Calculated properties

We ran DFT-r2SCAN on CaNi2Si2 [I4/mmm, no. 139] and found that its enthalpy of formation is -0.5 eV atom⁻¹.

When H|Ge2|H at +1.5% strain with 16×10¹² holes per cm² is calculated with LDA (rigid bands), the bandgap Stark shift is -8 meV, the applied gate bias is -1.54 V and the capacitance equivalent thickness is 1.69 nm.

When NaAlGe2O6 [C2, no. 5] is calculated with DFT-r2SCAN, the computed E_gap is 3.3 eV.

We ran DFT-r2SCAN on IrInSn [F-43m, no. 216] and found that its energy above the lowest-energy combination of other phases is -2 meV atom⁻¹ and its Fermi-level density of states is 0.50 per eV per atom.